DFT results

[PBE] HfSSe, sheet, +1.6% uniaxial strain along a shortest lattice vector: electron affinity χ = 4.99 eV
[HSE06] Sb₂S₃, 2D sheet, strained -2% along both in-plane axes: electron affinity χ = 4.55 eV
[PBE+D3] As₂S₃, 2D sheet: electron affinity χ = 3.71 eV
[r²SCAN+rVV10] WSeTe, 2D sheet: electron affinity χ = 3.62 eV
[PBE+D3] Ga₂ZnSe₄, 2D sheet: electron affinity χ = 4.20 eV
[PBE] ZrSSe, 2D sheet (remark: doubtful): electron affinity χ = 5.18 eV
[PBE0@PBE] GaS, 2D sheet, in-plane uniaxial ε = +1.5%, ⊥ shortest lattice translation: electron affinity χ = 3.33 eV
[r2SCAN] Sn₂SSe₃, 2D sheet: electron affinity χ = 5.28 eV
[PBE] MoWS₄, 2D sheet: electron affinity χ = 4.01 eV
[LDA] In6Se5S, sheet, -1.2% biaxial strain in its plane: electron affinity χ = 4.41 eV
[PBE] HfS₂, 2D sheet, constrained to the TaS₂ lattice: electron affinity χ = 5.47 eV
[HSE06] MoS₂, 2D sheet, strained +0.8% along both in-plane axes: electron affinity χ = 4.21 eV